Computed values

At the rev-vdW-DF2 level, SiI2* on Si-terminated t-MoSi2(112) (remark: a pose with a barely broken bond is lower; some starts fell apart, so it may be short-lived) shows a shortest bond from adsorbate Si to surface Si of 2.33 Å, a shortest bond from adsorbate Si to surface Mo of 2.55 Å and a longest I-Si bond length within the adsorbate of 2.54 Å.

According to rev-vdW-DF2, SiH2Cl adsorbed on C49 TiSi2(021) with Si termination (a < c < b setting) has a shortest bond from adsorbate Si to surface Si of 2.30 Å, a shortest bond from adsorbate Si to surface Ti of 2.88 Å, a shortest bond from adsorbate H to surface Ti of 1.97 Å, a longest Si-H bond length within the adsorbate of 1.56 Å and a Si-Cl bond length within the adsorbate of 2.07 Å.